{"compound": "MoO2Cl2/SiH3Cl thermal ALD of MoSi2 on Mo/Si-terminated tetragonal MoSi2(110)", "system": "doses: 10 Pa for 2 s then 100 Pa for 10 s, with 5 s purges", "method": "a mean-field microkinetic model on rev-vdW-DF2 (worse than guessing on published processes)", "remark": "this model missed its lab check; some by-products' volatility is assumed; no growth of MoSi2, with solid SiO2 favoured; that may be false, as this functional puts deposition too far uphill", "net Mo GPC at 400 °C [atoms/nm²]": 0.00, "net Si GPC at 400 °C [atoms/nm²]": 0.00}
{"compound": "thermal ALD of Mo on Mo(110) from Mo(CH2CHCH2)4, then HCOOH", "system": "doses: 10 Pa for 2 s then 100 Pa for 10 s, with 5 s purges", "method": "a mean-field microkinetic model on optB88-vdW//rev-vdW-DF2 (worse than guessing on published processes)", "remark": "this model missed its lab check; the precursor already loosens a ligand as it lands; the model has no sink for the precursor's carbon, so any that stays limits growth; saturation is unsure, as dense layers rebuild the surface; no growth of Mo, with solid MoO2 favoured; that may be false, as this functional puts deposition too far uphill", "net Mo GPC at 200 °C [atoms/nm²]": 0.014}
{"compound": "thermal ALD of Mo5Si3 on Si-terminated Mo5Si3(110) from MoF6, then Si3H8", "system": "doses: 10 Pa for 2 s then 100 Pa for 10 s, with 5 s purges", "method": "a mean-field microkinetic model on optB88-vdW//rev-vdW-DF2 (worse than guessing on published processes)", "remark": "this model missed its lab check; some by-products' volatility is assumed; saturation is unsure, as dense layers rebuild the surface; self-limited growth, off the film's composition; the amount may depend on the film's assumed reach", "net Mo GPC at 300 °C [atoms/nm²]": 5.4, "net Si GPC at 300 °C [atoms/nm²]": 11, "net Mo GPC at 400 °C [atoms/nm²]": 7.7, "net Si GPC at 400 °C [atoms/nm²]": 16}